First-principles data

HSE06 predicts that rhombohedral MgGe(BO3)2 [R-3] has a net spin moment of 0.00 μB per atom.

PBEsol predicts that BaPd2Ge2 [I4/mmm] has an enthalpy of formation of -0.69 eV per atom.

HSE06 gives triclinic Sr2LaAgHf2Zr2O12 [P1] (temperature: 300) a maximum directional lattice thermal conductivity κ_lat at T = 300 K with the HSE06 hybrid functional of 2.27 W/m·K, an average isotopically pure lattice thermal conductivity at 300 K (BTE, HSE06) of 2.08 W/m·K, a 4-phonon scattering normalised by total scattering for heat-transporting modes at 300 K (phonon Boltzmann equation, HSE06 hybrid DFT) of 13.4 %, a phonon MFP at 50% of cumulative κL at 300 K from the HSE06 Boltzmann transport equation of 14.2 nm, a κph(300 K) along a from HSE06 Boltzmann transport calculations of 1.99 W/m·K and a HSE06 phonon thermal conductivity in the b direction at 300 K from Boltzmann transport theory of 2.01 W/m·K.

r2SCAN gives Ba2Pb [Fm-3m] a G-modulus of 10 GPa and a Young's modulus (Y) of 26 GPa.

r2SCAN predicts that RbNa2PO4 [Pna21] has a highest piezoelectric coupling k² for thickness-longitudinal vibration of 2.2 %, a highest longitudinal piezoelectric charge constant of 9.8 pC/N, a maximum longitudinal piezoelectric stress coefficient of 0.32 C/m², a maximum e31,f of 0.50 C/m², a g33,max of 158.5 mV m/N and a maximum piezoelectric energy-harvesting FOM (e31,f)²/(ε_0ε_r) of 4.4 GPa.

r2SCAN gives Ta4CoGe [P4/mcc] a net spin moment of 0.00 μB per atom.

r2SCAN predicts that β-divanadium nitride has a net spin moment of 0.00 μB per atom.

G₀W₀@r²SCAN gives tetragonal Re2IrAl2 [I4/mmm] (start: r²SCAN) a Z(EF) from r2SCAN-based G0W0 of 0.73, a Fermi-level band narrowing in r2SCAN-based single-shot GW of -5 % and an occupied quasiparticle bandwidth from one-shot GW on r2SCAN of 11.54 eV.